{"formula": "oxygen-vacancy–nitrogen complex near the interface of an amorphous SiO₂ film on amorphous InGaZnO₄", "case": "2.2 Å into the a-InGaZnO₄ from interface 2", "xc": "DFT-HSE06", "remark": "one site in one model; a metastable level; includes a wider rearrangement of the stack; an unsure charge correction; this method missed its lab check", "transition level above valence band of amorphous InGaZnO4 (+1/0) [eV]": 1.43}